DFT-LDA gives a (100)-oriented monoclinic Ti₄CN surface [#12] (4.5 Å slab) a density of states within about 0.2 eV of the Fermi level of 0.620 states/eV per atom.
DFT (PBEsol) predicts that a (10-10)-oriented trigonal Hf₂TaC₃ surface [#164] (5.6 Å slab) has a density of states within about 0.2 eV of the Fermi level of 0.348 states/eV per atom.
DFT (r2SCAN) gives a (110)-oriented CuAu-type NaBi surface (9.6 Å slab) a density of states within about 0.2 eV of the Fermi level of 0.352 states/eV per atom.
DFT (PBE) gives a (11-20)-cut slab of vanadium diboride (~8 Å thick, outermost V replaced by Mo) a density of states within about 0.2 eV of the Fermi level of 0.429 states/eV per atom.